DFT results

Ba2Rh2Sn intermetallic (space group Immm, No. 71); r²SCAN+rVV10; plasma frequency ω_p along a 4.27 eV; ω_p (E ∥ b) 3.63 eV; c-axis plasma frequency 1.90 eV; highest Drude plasma frequency along any direction 4.27 eV